DFT results

At the DFT (r2SCAN) level, GaH<sub>2</sub>K (No. 62) shows an electron band mass of 0.27 m₀.
At the DFT (r2SCAN) level, Ge<sub>4</sub>La<sub>2</sub>LiSi<sub>2</sub> (No. 65) shows a first-neighbor distance r(Li–Ge) of 2.42 Å, a NN Si–Si separation of 2.44 Å and a first-neighbor distance r(La–Ge) of 3.12 Å.